DFT results

[PBE0-D3(BJ)//ωB97X-D3(BJ)] gas-phase ligand exchange between TaBr5 and Al(C2H5)3 to form Ta(C2H5)Br4 and Al(C2H5)2Br (remark: not checked against measurements): molar reaction enthalpy ΔrH at T = 298 K = -55.4 kJ/mol
[r2SCAN+rVV10//rev-vdW-DF2] reaction Al(hfac)(CH3)2* → Al(hfac)(CH3)* + CH3* on Rh(111), hfac: hexafluoroacetylacetonate (remark: this method puts whole depositions too far uphill; a bond is so stretched that an adsorbate may be little more than its pieces; the slab's lower magnetic state isn't used): reaction energy E_rxn, non-interacting separate adsorbates = -0.42 eV